First-principles data

* Ag3Au4 (I4/mmm): DFT-PBEsol mass density 15.68 g/cm3, average nearest-neighbor distance ⟨dNN⟩ 2.868 Å, cell length a 2.870 Å, c lattice constant 28.58 Å, d_avg (Ag site to first-shell neighbours) 2.931 Å
* FrCs2I3F6 (C2/m): DFT (r2SCAN) mass density 4.917 g/cm3, average nearest-neighbor distance ⟨dNN⟩ 2.333 Å, cell length a 14.18 Å, unit-cell parameter b 6.105 Å, c lattice constant 7.838 Å, conventional unit-cell parameter β 101.7 °
* In4S7Sn (P-3m1): r²SCAN+rVV10 mass density 4.893 g/cm3, average nearest-neighbor distance ⟨dNN⟩ 2.626 Å, cell length a 3.839 Å, c lattice constant 21.34 Å, d_avg (S site to first-shell neighbours) 2.710 Å
* ordered MgS0.6Te0.4 (Imm2): DFT (r2SCAN) mass density 2.956 g/cm3, average nearest-neighbor distance ⟨dNN⟩ 2.518 Å, cell length a 4.230 Å, unit-cell parameter b 21.49 Å, c lattice constant 5.845 Å, average distance from S to its 4 nearest neighbors 2.484 Å
* Al3CuNiPt (P4mm): DFT (r2SCAN) mass density 8.461 g/cm3, average nearest-neighbor distance ⟨dNN⟩ 2.546 Å, cell length a 2.993 Å, c lattice constant 8.726 Å, mean Cu-site bond distance (CN = 8) 2.571 Å
* GaHg2LiTe4 (I-42m): DFT (r2SCAN) mass density 6.271 g/cm3, average nearest-neighbor distance ⟨dNN⟩ 2.704 Å, cell length a 6.483 Å, c lattice constant 12.45 Å, mean Li-site bond distance (CN = 4) 2.776 Å
* ordered Mg0.5Zn0.5S0.75Te0.25 (Cmmm): DFT-PBEsol mass density 4.525 g/cm3, average nearest-neighbor distance ⟨dNN⟩ 2.580 Å, cell length a 7.464 Å, unit-cell parameter b 10.87 Å, c lattice constant 3.648 Å, mean Zn-site bond distance (CN = 6) 2.648 Å
* IrPtAl2 (Cmme): DFT (r2SCAN) mass density 12.87 g/cm3, average nearest-neighbor distance ⟨dNN⟩ 2.572 Å, cell length a 5.338 Å, unit-cell parameter b 8.109 Å, c lattice constant 5.260 Å, mean Pt-site bond distance (CN = 12) 2.752 Å
* BaSb2Sr2 (P-3m1): hybrid DFT (HSE06) mass density 4.315 g/cm3
* ordered Ba0.5Sr0.5Si4O9 (P312): DFT (r2SCAN) mass density 3.613 g/cm3, average nearest-neighbor distance ⟨dNN⟩ 1.703 Å, cell length a 6.457 Å, c lattice constant 9.390 Å, average distance from Ba to its 6 nearest neighbors 2.741 Å, average distance from Sr to its 6 nearest neighbors 2.705 Å
* TaAg3Zn2 (P4/mmm): DFT (r2SCAN) mass density 10.91 g/cm3, average nearest-neighbor distance ⟨dNN⟩ 2.772 Å, cell length a 2.858 Å, c lattice constant 11.84 Å, d_avg (Ag site to first-shell neighbours) 2.930 Å
* AuCdCuGeTe4 (I-4): DFT (r2SCAN) mass density 6.600 g/cm3, average nearest-neighbor distance ⟨dNN⟩ 2.630 Å, cell length a 6.284 Å, c lattice constant 12.18 Å, mean Ge-site bond distance (CN = 4) 2.646 Å
* AuRu (P4/nmm): DFT-PBEsol mass density 16.23 g/cm3, average nearest-neighbor distance ⟨dNN⟩ 2.647 Å, cell length a 2.761 Å, c lattice constant 7.998 Å, mean Ru-site bond distance (CN = 13) 2.793 Å
* Ba6In2NO (Fm-3m): DFT (r2SCAN) mass density 5.283 g/cm3, average nearest-neighbor distance ⟨dNN⟩ 2.988 Å, cell length a 11.09 Å, average distance from O to its 6 nearest neighbors 2.793 Å, average distance from N to its 6 nearest neighbors 2.750 Å
* Cd4Cu4As3P (I4mm): DFT-PBEsol mass density 7.774 g/cm3, average nearest-neighbor distance ⟨dNN⟩ 2.529 Å, cell length a 5.803 Å, c lattice constant 12.17 Å, mean Cd-site bond distance (CN = 9) 2.865 Å
* ordered Ni3Te1.5Se0.5 (R3): DFT (r2SCAN) mass density 7.999 g/cm3, average nearest-neighbor distance ⟨dNN⟩ 2.423 Å, cell length a 6.257 Å, c lattice constant 14.95 Å, mean Ni-site bond distance (CN = 8) 2.568 Å
* YScW10 (C2/m): DFT (r2SCAN) mass density 16.25 g/cm3, average nearest-neighbor distance ⟨dNN⟩ 2.727 Å, cell length a 9.026 Å, unit-cell parameter b 9.113 Å, c lattice constant 5.395 Å, conventional unit-cell parameter β 114.7 °
* Na2ScTe4Y (P2/m): hybrid DFT (HSE06) mass density 4.723 g/cm3, average nearest-neighbor distance ⟨dNN⟩ 3.046 Å, cell length a 7.483 Å, unit-cell parameter b 4.319 Å, c lattice constant 7.912 Å, conventional unit-cell parameter β 108.4 °
* CoMn (Pm-3m), +1.2% biaxial strain in the (110) plane: DFT (r2SCAN) mass density 8.115 g/cm3, average nearest-neighbor distance ⟨dNN⟩ 2.458 Å, shortest Co–X distance (X in the first shell) 2.458 Å, longest Co–neighbour distance in the first coordination sphere 2.490 Å, strain perpendicular to the (110) plane -0.786 %
* β-Ti3Au (Pm-3n): DFT (r2SCAN) mass density 8.584 g/cm3, average nearest-neighbor distance ⟨dNN⟩ 2.619 Å, cell length a 5.089 Å, mean Au-site bond distance (CN = 12) 2.845 Å [measured: a = 5.094 Å (A15)]
* ordered Na0.5Li0.5NbO2 (P-3m1), 1 + 1 superlattice: DFT-PBEsol mass density 5.745 g/cm3, average nearest-neighbor distance ⟨dNN⟩ 2.148 Å, cell length a 2.919 Å, c lattice constant 10.96 Å, average distance from Li to its 6 nearest neighbors 2.117 Å, average distance from Na to its 6 nearest neighbors 2.316 Å
* Al2Ta (Cmmm): DFT (r2SCAN) mass density 8.168 g/cm3, average nearest-neighbor distance ⟨dNN⟩ 2.720 Å, cell length a 3.912 Å, unit-cell parameter b 12.30 Å, c lattice constant 3.969 Å, mean Ta-site bond distance (CN = 12) 2.838 Å
* Cs2AuCdI (P4/nmm), at 6 GPa: DFT-PBEsol mass density 7.482 g/cm3, average nearest-neighbor distance ⟨dNN⟩ 3.192 Å, shortest Au–X distance (X in the first shell) 2.782 Å, longest Au–neighbour distance in the first coordination sphere 2.782 Å, (V − V0)/V0 -30.54 %
* ordered Ta2Si0.75Ge0.25 (P422): DFT (r2SCAN) mass density 13.71 g/cm3, average nearest-neighbor distance ⟨dNN⟩ 2.590 Å, cell length a 6.174 Å, c lattice constant 5.098 Å, mean Ge-site bond distance (CN = 10) 2.644 Å